Simulation summary

amorphous In-Ga mixed oxide with a molar In-to-Ga ratio of 1:1, mean spectrum of 8 random O atoms, defect-free, quenched sample 2, 1 eV broadening, energy scale calibrated to ZnO's measured peak; LAK with a full core hole on r2SCAN geometries (remark: not checked against measurements; a learned potential made the glass); maximum cross-section σ_max of the 1st of 2 O K-edge absorption peaks 0.88 Mb; absolute height of the 2nd of 2 peaks in the oxygen K-edge absorption spectrum 0.80 Mb
amorphous InGaZnO4 (a-InGaZnO4), O atom (of a hydroxyl; neighbours Ga at 1.87 Å (which has 4 O), Zn at 2.09 Å (4 O), Zn at 2.09 Å (4 O); H at 1.000 Å; 1.0 Å from the defect) at interstitial H (charge +1; as a hydroxyl; nearest metals Ga at 2.5 Å, Zn at 2.5 Å, Zn at 2.5 Å, Zn at 2.6 Å and Ga at 3.0 Å), 1 eV broadening, energy scale calibrated to ZnO's measured peak; LAK with a full core hole on r2SCAN geometries (remark: not checked against measurements; a learned potential made the glass); cross-section at the top of the only O K-edge NEXAFS peak 1.71 Mb
amorphous Ga2O3 (a-Ga2O3), O atom (neighbours Ga at 1.82 Å (which has 4 O), Ga at 1.84 Å (5 O), Ga at 1.85 Å (4 O)), defect-free, quenched sample 1, 1 eV broadening, energy scale calibrated to ZnO's measured peak; LAK with a full core hole on r2SCAN geometries (remark: not checked against measurements; a learned potential made the glass); maximum cross-section σ_max of the 1st of 2 O K-edge absorption peaks 1.26 Mb; absolute height of the 2nd of 2 peaks in the oxygen K-edge absorption spectrum 0.34 Mb
amorphous indium gallium zinc oxide with an atomic ratio of In:Ga:Zn = 3:1:1, O atom (neighbours Ga at 1.95 Å (which has 5 O), Zn at 2.00 Å (4 O), In at 2.10 Å (5 O), In at 2.35 Å (6 O)), defect-free, quenched sample 2, 1 eV broadening, energy scale calibrated to ZnO's measured peak; LAK with a full core hole on r2SCAN geometries (remark: not checked against measurements; a learned potential made the glass); maximum cross-section σ_max of the 1st of 2 O K-edge absorption peaks 1.29 Mb; absolute height of the 2nd of 2 peaks in the oxygen K-edge absorption spectrum 0.71 Mb
amorphous In-Zn mixed oxide with a molar In-to-Zn ratio of 1:3, O atom (neighbours Zn at 1.84 Å (which has 3 O), Zn at 2.01 Å (4 O), Zn at 2.08 Å (4 O), Zn at 2.35 Å (5 O); 3.54 Å from the defect) at an O vacancy (charge +2; the missing O was bonded to 1 In and 3 Zn; nearest metals In at 2.1 Å, Zn at 2.3 Å, Zn at 2.7 Å, Zn at 3.1 Å and Zn at 3.2 Å), 1 eV broadening, energy scale calibrated to ZnO's measured peak; r2SCAN with half a core hole (remark: not checked against measurements; a learned potential made the glass); maximum cross-section σ_max of the 1st of 3 O K-edge absorption peaks 1.08 Mb; absolute height of the 2nd of 3 peaks in the oxygen K-edge absorption spectrum 0.65 Mb; O K-edge XANES peak cross-section (peak 3 of 3) 0.56 Mb
amorphous indium gallium zinc oxide with an atomic ratio of In:Ga:Zn = 1:3:6, mean spectrum of 32 random O atoms, defect-free, 1 eV broadening, energy scale calibrated to ZnO's measured peak; LAK with a full core hole on r2SCAN geometries (remark: not checked against measurements; a learned potential made the glass); cross-section at the top of the only O K-edge NEXAFS peak 0.96 Mb
amorphous In-Ga-Zn oxide (In:Ga:Zn = 2:1:1), O atom (neighbours In at 2.05 Å (which has 4 O), Zn at 2.10 Å (5 O), In at 2.24 Å (6 O), In at 2.29 Å (6 O)), defect-free, quenched sample 3, 1 eV broadening, energy scale calibrated to ZnO's measured peak; LAK with a full core hole on r2SCAN geometries (remark: not checked against measurements; a learned potential made the glass); maximum cross-section σ_max of the 1st of 3 O K-edge absorption peaks 0.99 Mb; absolute height of the 2nd of 3 peaks in the oxygen K-edge absorption spectrum 0.70 Mb; O K-edge XANES peak cross-section (peak 3 of 3) 0.65 Mb
amorphous In-Ga-Zn oxide (In:Ga:Zn = 5:1:3), O atom (neighbours Ga at 1.86 Å (which has 4 O), In at 2.10 Å (5 O), In at 2.27 Å (6 O); 2.73 Å from the defect) at an O vacancy (charge +2; the missing O was bonded to 1 In, 1 Ga and 2 Zn; nearest metals Zn at 2.0 Å, Zn at 2.3 Å, In at 2.6 Å, Ga at 2.9 Å and Ga at 3.2 Å), 1 eV broadening, energy scale calibrated to ZnO's measured peak; LAK with a full core hole on r2SCAN geometries (remark: not checked against measurements; a learned potential made the glass; includes a lasting rearrangement of the glass); maximum cross-section σ_max of the 1st of 4 O K-edge absorption peaks 1.12 Mb; absolute height of the 2nd of 4 peaks in the oxygen K-edge absorption spectrum 0.78 Mb; O K-edge XANES peak cross-section (peak 3 of 4) 0.65 Mb; σ_abs at the 4th of 4 O K-edge maxima 0.38 Mb